Calculated properties

Compound & Symmetry & System & Theory & Remark & ¹⁷O A$_{iso}$ [MHz] & ¹⁷O anisotropic hfi parameter (A∥ − a)/2 [MHz] & ¹⁷O nuclear quadrupole coupling e²Qq/h [MHz] & Spin density integrated over the atom's Voronoi cell [electrons] \\
\hline
α-quartz SiO2 & P3221 & Al on Si's site next to interstitial H, charge +1, spin 1/2, about C1 symmetry, nucleus: O with 1 Si at 1.67 Å and 1 Al at 1.76 Å, with the most spin & PBEsol on HSE06 geometries & HSE06, which gave the structure, may spread the hole too far & -13.0 & -54.2 & -4.04 & 0.358 \\
m-HfO$_{2}$ & - & W$_{\mathrm{i}}$, charge +1, spin 1/2, about C1 symmetry, nucleus: O with 4 Hf at 2.15 to 2.42 Å and 1 W at 2.20 Å, 2.2 Å from the atom with the most spin & PBEsol on HSE06 geometries & - & -6.31 & -3.17 & -2.49 & 0.032 \\
α-Al2O3 & R-3c & Cl on O's site next to interstitial H, charge +1, spin 1/2, about C1 symmetry, nucleus: O with 4 Al at 1.78 to 1.97 Å, 2.09 Å from the atom with the most spin & PBEsol on HSE06 geometries & this charge is never the stable one & -29.0 & -9.46 & 1.85 & 0.053 \\